Simulation summary

[r2SCAN] Eu3Ni7B2 in R-3m, no. 166: elastic shear modulus = 56 GPa, modulus of elasticity = 145 GPa
[r2SCAN] V4Ni12Cu3Zn in P2_1/m, no. 11: elastic shear modulus = 91 GPa, modulus of elasticity = 241 GPa
[r2SCAN] Ta2NbB6 in P6/mmm: elastic shear modulus = 211 GPa, modulus of elasticity = 516 GPa
[r2SCAN] AlB4 in Pnma: elastic shear modulus = 113 GPa, modulus of elasticity = 282 GPa
[r2SCAN] Li2ZnSnS4 in Pc: elastic shear modulus = 20 GPa, modulus of elasticity = 52 GPa
[r2SCAN] CuAlSi2N4 in Pc, no. 7: elastic shear modulus = 130 GPa, modulus of elasticity = 328 GPa
[r2SCAN] Hf2Sb in Pnnm, no. 58: elastic shear modulus = 60 GPa, modulus of elasticity = 154 GPa
[r²SCAN+rVV10] SiSe2 in P-3m1, no. 164: elastic shear modulus = 27 GPa, modulus of elasticity = 67 GPa
[r2SCAN] TiRuGe in Pnma, no. 62: elastic shear modulus = 49 GPa, modulus of elasticity = 136 GPa
[r2SCAN] Sc2O2Se in Pnma: elastic shear modulus = 40 GPa, modulus of elasticity = 107 GPa
[r2SCAN] Ti5Au4 in I4/mmm, no. 139: elastic shear modulus = 61 GPa, modulus of elasticity = 160 GPa
[r2SCAN] CoAu3Sb8 in R-3, no. 148: elastic shear modulus = 43 GPa, modulus of elasticity = 110 GPa